r²SCAN-L predicts that a neutral Mg vacancy (14-fold site) in Mg8LaAg4 [I4/mmm] (52-atom cell, from the pure elements) (remark: doubtful: it includes the strain energy of another functional's geometry) has a ΔEf of 1.10 eV.

HSE predicts that In₃AlZn₄Rh₄Ir₄ [P4̄3m] has a ΔH_mix relative to IrRhZnAl (P4̄3m) and IrRhZnIn (P4̄3m) of 31.77 meV atom⁻¹.

WC predicts that YRu2Ga2B [P4/mmm] has an electronic density of states near the Fermi level (within about 0.4 eV) of 0.378 states/eV per atom.

MACE-MPA-0+D3(BJ) (machine-learned potential) gives a neutral vacant O site (5-fold site) in RuScSr₂O₆ [C2/m] (vs. pure elements, 30 atoms/cell) (remark: not the ground state) a ΔEf of 3.67 eV.

GGA-PBEsol predicts that a neutral O vacancy (site 3 of 3) in La3InO3 [C2/m] (28-atom cell, from the pure elements) (remark: doubtful: it relaxed to a cell whose proportions differ from the given one's by over 8%) has a ΔEf of 6.16 eV.

HSE predicts that the (11-20) surface of InGa2AlP4 [P3m1] (3.9 Å film) has a computed band gap Eg of 2.76 eV.

r²SCAN+D3(BJ)-ATM predicts that AlCu₄Sc₅(110) [P4/mmm] (d_slab = 9.1 Å) has an electron work function of 3.67 eV.

HISS predicts that the (100) surface of LaCu2GaSn [P4/nmm] (10.9 Å film) (remark: doubtful: the cells may differ in a second way, such as a distortion that only some of them made, so their differences needn't come from the stated change) has an electron work function of 4.05 eV.

GGA-PBEsol predicts that MgIrAgIn [F-43m] has an electronic density of states near the Fermi level (within about 0.2 eV) of 0.398 states/eV per atom, an average band velocity magnitude at EF of 7.946 10⁵ m/s, a VRH shear modulus G of 32.00 GPa, a modulus of elasticity (Hill average) of 88.76 GPa, an elastic modulus C11 of 139.6 GPa and an elastic modulus C12 of 126.3 GPa.

HSE predicts that Ni₂PdP(001) [Cmcm] (d_slab = 9.7 Å) has an electronic density of states near the Fermi level (within about 0.2 eV) of 0.394 states/eV per atom.

SevenNet-l3i5 (machine-learned potential) gives Sn₂NiCu₂Au(100) [C2/m] (d_slab = 6.5 Å) a γ_surf of 0.53 J/m².

r²SCAN predicts that Al₂Fe₅(101̄1) [R3̄m] (d_slab = 10.2 Å) has an electronic density of states near the Fermi level (within about 0.2 eV) of 0.621 states/eV per atom, an electron spin polarization in an energy window around EF of -44.89 % and a largest atomic spin magnetic moment of 2.985 μ_B.